Computed values

r2SCAN run on (101)-oriented SnPb2GeTe4 surface [Cm, monoclinic] finished: surface energy = 0.24 J/m²
r2SCAN run on (110)-oriented CuGe2 surface [Fm-3m, cubic] finished: surface energy = 0.65 J/m²